Simulation summary

1. CoNiB2 (Amm2), (010) surface, 4.3 Å film: PBE work function 4.8 eV
2. orthorhombic CdNa (Pmmn), (010) slab, film 10.5 angstroms in thickness: PBEsol work function 2.9 eV